Computed values

| Compound | Space group | System | Method | Remark | Result |
|---|---|---|---|---|---|
| Fe₆InSi | R3̄m, No. 166 | spins ferromagnetic | HSE06 hybrid DFT | - | density of states N(E) averaged over approximately EF ± 0.2 eV 0.311 states/eV per atom; spin polarisation near the Fermi level -34.38 %; largest local spin magnetic moment μ_spin 2.837 Bohr magnetons |
| Ru₅NiCu₄ | P3m1, No. 156 | - | v2-sregTM | - | density of states N(E) averaged over approximately EF ± 0.2 eV 0.888 states/eV per atom; spin polarisation near the Fermi level 5.53 % |
| UPtGa₅ | P4/mmm, No. 123 | - | optB88-vdW | not the ground state | density of states N(E) averaged over approximately EF ± 0.2 eV 0.886 states/eV per atom; spin polarisation near the Fermi level 58.52 % |
| Ti₇Te | Fm3̄m, No. 225 | - | BEEF-vdW | - | density of states N(E) averaged over approximately EF ± 0.2 eV 1.410 states/eV per atom |
| Cu3BiTe4 | P-43m | - | SCAN | - | density of states N(E) averaged over approximately EF ± 0.2 eV 0.562 states/eV per atom |
| Bi2AsS | R-3m | - | AM05 | - | density of states N(E) averaged over approximately EF ± 0.2 eV 0.504 states/eV per atom; mean carrier speed at the Fermi energy 8.267 10⁵ m/s |
| HfPdMnGa | F4̄3m, No. 216 | - | PBEsol+SOC | - | density of states N(E) averaged over approximately EF ± 0.2 eV 0.421 states/eV per atom |
| Rh₄CuAl₅ | P4/mmm, No. 123 | - | rSCAN | - | density of states N(E) averaged over approximately EF ± 0.2 eV 0.230 states/eV per atom |